First-principles data

Task: estimate the HSE06+SOC result for negative charge carriers (e⁻) in barium calcium tin oxide (Ba3CaSn2O6) [No. 164].
Answer: S at carrier concentration 1e+18 cm⁻³ and T = 900 K -705 uV/K, S at carrier concentration 1e+19 cm⁻³ and T = 900 K -507 uV/K, S at carrier concentration 1e+20 cm⁻³ and T = 900 K -315 uV/K and S at carrier concentration 1e+21 cm⁻³ and T = 900 K -153 uV/K

Task: estimate the HSE06 result for BiMg2InO6 [R3].
Answer: high-frequency dielectric constant 4.21, real part of the refractive index 2.05, Δn 0.021, normal-incidence reflectivity from ε_∞ 0.119 and electronic contribution to the polarizability 14.5 Å³ per formula unit

Q: What does HSE06+SOC give for p-type carriers in barium yttrium gold selenide (BaYAuSe3) [No. 63]?
A: The maximum PF/τ at 300 K with a Seebeck coefficient of at least 100 μV/K in magnitude is 3.1 ×10¹⁰ W/(m K² s) and the maximum PF/τ at 600 K with a Seebeck coefficient of at least 100 μV/K in magnitude is 14 ×10¹⁰ W/(m K² s).

Q: What does r²SCAN give for USi3 [Pm-3m]?
A: The differential Raman cross section per unit volume of the strongest line is 0 ×10⁻⁹ per cm per sr and the total Raman scattering efficiency is 0 ×10⁻⁹ per cm per sr.

Task: estimate the r2SCAN+SOC result for negative charge carriers (e⁻) in Ba-Au-Ga compound BaAuGa [No. 198] (remark: The undoped crystal's own electrons and holes change the coefficient by 10 μV/K or more up to 10²¹ per cm³ at 300 K, up to 10²¹ at 600 K and up to 10²¹ at 900 K, and the second set's often at heavier doping and lower temperature too. Those values, of which some even have their sign reversed, hang on the overlap, and on giving electrons and holes the same relaxation time. r2SCAN can close a real gap. HSE06 gives these bands no gap).
Answer: S at carrier concentration 1e+18 cm⁻³ and T = 900 K 32 uV/K, S at carrier concentration 1e+19 cm⁻³ and T = 900 K 32 uV/K, S at carrier concentration 1e+20 cm⁻³ and T = 900 K 31 uV/K and S at carrier concentration 1e+21 cm⁻³ and T = 900 K 12 uV/K

Task: estimate the r2SCAN+SOC result for p-type carriers in beta-bismuth trioxide (remark: The holes are so heavy that they may hop rather than move in bands, which the calculation assumes).
Answer: S at carrier concentration 1e+18 cm⁻³ and T = 300 K 743 uV/K, S at carrier concentration 1e+19 cm⁻³ and T = 300 K 545 uV/K, S at carrier concentration 1e+20 cm⁻³ and T = 300 K 349 uV/K and S at carrier concentration 1e+21 cm⁻³ and T = 300 K 169 uV/K

Q: What does r2SCAN and r2SCAN+rVV10 give for tungsten molybdenum selenide (WMoSe4) [No. 35] (remark: signs depend on the cell's orientation)?
A: The ionic contribution to the Pockels coefficient r23 is 0.10 pm/V, the ionic contribution to the Pockels coefficient r13 is -0.11 pm/V, the ionic contribution to the Pockels coefficient r51 is -0.10 pm/V, the ionic contribution to the Pockels coefficient r33 is 0.14 pm/V and the ionic contribution to the Pockels coefficient r42 is 0.01 pm/V.

Task: estimate the r2SCAN+SOC result for negative charge carriers (e⁻) in Ge2TeSe [No. 160] (remark: The undoped crystal's own electrons and holes change the coefficient by 10 μV/K or more up to 10¹⁸ per cm³ at 300 K, up to 10¹⁹ at 600 K and up to 10²⁰ at 900 K, and the second set's often at heavier doping and lower temperature too. Those values hang on the gap, and on giving electrons and holes the same relaxation time. r2SCAN usually makes a gap too narrow. HSE06 gives these bands a gap of 0.30 eV).
Answer: S at carrier concentration 1e+18 cm⁻³ and T = 300 K -254 uV/K, S at carrier concentration 1e+19 cm⁻³ and T = 300 K -271 uV/K, S at carrier concentration 1e+20 cm⁻³ and T = 300 K -112 uV/K and S at carrier concentration 1e+21 cm⁻³ and T = 300 K -31 uV/K

Q: What does r2SCAN+SOC give for p-type carriers in Be2(BO3)F [No. 167]?
A: The S at carrier concentration 1e+18 cm⁻³ and T = 900 K is 830 uV/K, the S at carrier concentration 1e+19 cm⁻³ and T = 900 K is 631 uV/K, the S at carrier concentration 1e+20 cm⁻³ and T = 900 K is 434 uV/K and the S at carrier concentration 1e+21 cm⁻³ and T = 900 K is 244 uV/K.

Task: estimate the r²SCAN result for the Sc-Mg-Rh compound Sc2MgRh3 [No. 123].
Answer: plasma frequency 4.9 eV, rms Fermi velocity 0.69 ×10⁶ m/s, logarithmic average phonon frequency ω_log 19 meV, α²F(ω)/ω-weighted RMS phonon energy 23 meV, λ⟨(ħω)²⟩ 60 meV² and phonon energy at which the cumulative electron-phonon coupling λ(ω) reaches half its total 18 meV

Task: estimate the r2SCAN+SOC result for p-type carriers in sodium palladium selenide (Na2PdSe2) [No. 36] (remark: The undoped crystal's own electrons and holes change the coefficient by 10 μV/K or more up to 10¹⁹ per cm³ at 900 K, and the second set's often at heavier doping and lower temperature too. Those values, of which some even have their sign reversed, hang on the gap, and on giving electrons and holes the same relaxation time. r2SCAN usually makes a gap too narrow. HSE06 gives these bands a gap of 1.54 eV).
Answer: S at carrier concentration 1e+18 cm⁻³ and T = 300 K 584 uV/K, S at carrier concentration 1e+19 cm⁻³ and T = 300 K 388 uV/K, S at carrier concentration 1e+20 cm⁻³ and T = 300 K 207 uV/K and S at carrier concentration 1e+21 cm⁻³ and T = 300 K 90 uV/K

Task: estimate the HSE06+SOC result for p-type carriers in Ca2GeS3 [No. 71].
Answer: S at carrier concentration 1e+18 cm⁻³ and T = 300 K 625 uV/K, S at carrier concentration 1e+19 cm⁻³ and T = 300 K 427 uV/K, S at carrier concentration 1e+20 cm⁻³ and T = 300 K 232 uV/K and S at carrier concentration 1e+21 cm⁻³ and T = 300 K 69 uV/K

Task: estimate the r²SCAN result for SrZrSiO5 [No. 15].
Answer: minimum silicon–oxygen bond distance d_min 1.64 angstrom, minimum zirconium–oxygen bond distance d_min 2.00 angstrom and minimum strontium–oxygen bond distance d_min 2.36 angstrom

Q: What does r²SCAN give for rhombohedral sodium niobium oxide [No. 161]?
A: The spontaneous polarization P_s is 57.3 μC/cm², the switching energy barrier ΔE (upper limit) is 10.9 meV per atom, the potential-well depth of the polar phase (upper limit) is 10.9 meV per atom, the upper limit of the intrinsic coercive field is 3.9 MV/cm and the E_nonpolar − E_polar is 10.9 meV per atom.
In experiments on NaNbO3 (phase not stated), the spontaneous polarisation is 12 μC/cm² (at the Curie temperature).

Task: estimate the r2SCAN+SOC result for Bi2Ge2S5 [No. 164] (remark: The undoped crystal's own electrons and holes change the coefficient by 10 μV/K or more up to 10¹⁹ per cm³ at 600 K and up to 10²⁰ at 900 K, and the second set's often at heavier doping and lower temperature too. Those values hang on the gap, and on giving electrons and holes the same relaxation time. r2SCAN usually makes a gap too narrow. HSE06 gives these bands a gap of 0.62 eV).
Answer: undoped Seebeck coefficient α at 300 K (scattering rate ∝ DOS) -486 uV/K, undoped Seebeck coefficient α at 600 K (scattering rate ∝ DOS) -251 uV/K and undoped Seebeck coefficient α at 900 K (scattering rate ∝ DOS) -203 uV/K

Q: What does HSE06+SOC give for negative charge carriers (e⁻) in Be2SeS [No. 115]?
A: The S at carrier concentration 1e+18 cm⁻³ and T = 900 K is -524 uV/K, the S at carrier concentration 1e+19 cm⁻³ and T = 900 K is -330 uV/K and the S at carrier concentration 1e+20 cm⁻³ and T = 900 K is -164 uV/K.